Within transition-state theory on optB88-vdW//r2SCAN+rVV10, the reaction [C8H18O3P]H* + Hf(NMe2)4 → [C8H18O3P]Hf(NMe2)3* + HNMe2 (Hf(NMe2)4 = tetrakis(dimethylamido)hafnium) at a full inhibitor layer of octylphosphonic acid (bound by OctPO3H2 → PC8H18O3* + ½ H2; 5.7 per nm²) on bare Ru(0001) (1.57 nm² cell, gas at 10 Pa) (remark: not checked against measurements; a lower path may exist; an inhibitor lifts off the surface, over an unknown barrier; from a constrained structure, not a true saddle; the final products' energy is unknown; with estimated vibrations) is found to have a log10(r_net / s⁻¹) per site at 150 °C, competing reactions neglected of -116.0, a log10(r_net / s⁻¹) per site at 250 °C, competing reactions neglected of -95.1 and a log10(r_net / s⁻¹) per site at 350 °C, competing reactions neglected of -80.9. Within transition-state theory on optB88-vdW//r2SCAN+rVV10, the reaction Hf(MeCp)2Me2 → C14H19Hf* + H* (by C-H scission; Hf(MeCp)2Me2 = dimethylbis(methylcyclopentadienyl)hafnium) at a full inhibitor layer of acetylacetone (enol) (bound by Hacac → C5H7O2* + ½ H2; 2.7 per nm²) on bare W(110) (1.48 nm² cell, gas at 10 Pa) (remark: not checked against measurements; a product has no bond to the surface, and might desorb; assumes that the H is carried off; with estimated vibrations) is found to have a log10(r_net / s⁻¹) per site at 150 °C, competing reactions neglected of -15.7, a log10(r_net / s⁻¹) per site at 250 °C, competing reactions neglected of -13.3 and a log10(r_net / s⁻¹) per site at 350 °C, competing reactions neglected of -11.7. Within transition-state theory on HSE06-D3(BJ)//r2SCAN+rVV10, the reaction O-H* + Cu(dmap)2 → O-Cu(dmap)* + Hdmap (Cu(dmap)2 = bis(1-dimethylamino-2-propoxo)copper) at a full inhibitor layer of (dimethylamino)trimethylsilane (bound by SiMe3(NMe2) + H* → SiC3H9* + C2H7N; 0.7 per nm²) on SiOCH model surface of methylated a-SiO2 (2.8 Si-CH3/nm², 1.4 OH/nm²) (1.45 nm² cell, gas at 10 Pa) (remark: not checked against measurements; one patch of a glass that a learned potential made; the slab may have a lower form; with estimated vibrations) is found to have a log10(r_net / s⁻¹) per site at 150 °C, competing reactions neglected of -1.4, a log10(r_net / s⁻¹) per site at 250 °C, competing reactions neglected of -0.4 and a log10(r_net / s⁻¹) per site at 350 °C, competing reactions neglected of -0.4. Within transition-state theory on ωB97M-V//r2SCAN+rVV10, the reaction O-H* + HfCp(OMe)3 → O-Hf(C5H5)(OMe)2* + MeOH (HfCp(OMe)3 = (cyclopentadienyl)trimethoxohafnium) at a full inhibitor layer of butanethiol (bound by BuSH + OH* → C4H9S* + H2O; 3.3 per nm²), less one molecule per cell, on non-crystalline HfO2 with 6.7 surface OH groups per square nanometer (1.19 nm² cell, gas at 10 Pa) (remark: not checked against measurements; one patch of a glass that a learned potential made; with estimated vibrations) is found to have a log10(r_net / s⁻¹) per site at 150 °C, competing reactions neglected of 3.7, a log10(r_net / s⁻¹) per site at 250 °C, competing reactions neglected of 4.0 and a log10(r_net / s⁻¹) per site at 350 °C, competing reactions neglected of 3.1. The reaction [C8H17O3P]H* + MoCl5 → [C8H17O3P]MoCl4* + HCl at a full inhibitor layer of octylphosphonic acid (bound by OctPO3H2 → OctPO3H2*; 4.5 per nm²), less one molecule per cell, on non-crystalline Al2O3 with 7.2 surface OH groups per square nanometer (1.11 nm² cell, gas at 10 Pa) was studied in transition-state theory on HSE06-D3(BJ)//r2SCAN+rVV10 (remark: not checked against measurements; a chelated product may be lower; from a constrained structure, not a true saddle; one patch of a glass that a learned potential made; the products lie above the transition state; the reference layer relaxed to a lower form; the separated products may be too high; the slab has a lower form; with estimated vibrations), where its log10(r_net / s⁻¹) per site at 250 °C, competing reactions neglected equals 3.7, its log10(r_net / s⁻¹) per site at 400 °C, competing reactions neglected equals 2.5 and its log10(r_net / s⁻¹) per site at 550 °C, competing reactions neglected equals 1.7. Within transition-state theory on optB88-vdW//r2SCAN+rVV10, the reaction Mo(CO)6 → Mo(CO)5* + CO* on clean TiN(100) (1.16 nm² cell, gas at 10 Pa) (remark: r2SCAN+rVV10 missed its lab check on sticking probabilities; a higher saddle may lie on the way; an unconfirmed saddle; the product can fall back, so it assumes a further step that takes 1 s) is found to have a log10(r_net / s⁻¹) per site at 150 °C, competing reactions neglected of 4.2, a log10(r_net / s⁻¹) per site at 250 °C, competing reactions neglected of 3.9, a log10(r_net / s⁻¹) per site at 350 °C, competing reactions neglected of 1.1 and a log10(r_net / s⁻¹) per site at 450 °C, competing reactions neglected of -1.2. The reaction O-H* + Hf(NMe2)4 → O-Hf(NMe2)3* + HNMe2 (Hf(NMe2)4 = tetrakis(dimethylamido)hafnium) at a full inhibitor layer of ethanol (bound by EtOH + OH* → C2H5O* + H2O; 5.7 per nm²), less one molecule per cell, on wurtzite CoO(0001) with 5.7 bridging OH per nm² (a model of native cobalt oxide) (1.40 nm² cell, gas at 10 Pa) was studied in transition-state theory on rev-vdW-DF2//r2SCAN+rVV10 (remark: not checked against measurements; this method nearly closes the oxide's gap; with estimated vibrations), where its log10(r_net / s⁻¹) per site at 150 °C, competing reactions neglected equals -20.2, its log10(r_net / s⁻¹) per site at 250 °C, competing reactions neglected equals -17.4 and its log10(r_net / s⁻¹) per site at 350 °C, competing reactions neglected equals -15.4. The reaction [C4H11O3Si]H* + Hf(NMe2)4 → [C4H11O3Si]Hf(NMe2)3* + HNMe2 (Hf(NMe2)4 = tetrakis(dimethylamido)hafnium) at a full inhibitor layer of butyltrihydroxysilane (bound by Si(nBu)(OH)3 → SiC4H11O3* + ½ H2; 5.4 per nm²) on bare copper(111) (1.48 nm² cell, gas at 10 Pa) was studied in transition-state theory on optB88-vdW//r2SCAN+rVV10 (remark: not checked against measurements; from a constrained structure, not a true saddle; the final products' energy is unknown; the reference layer relaxed to a lower form; with estimated vibrations), where its log10(r_net / s⁻¹) per site at 150 °C, competing reactions neglected equals -52.5, its log10(r_net / s⁻¹) per site at 250 °C, competing reactions neglected equals -43.5 and its log10(r_net / s⁻¹) per site at 350 °C, competing reactions neglected equals -37.4.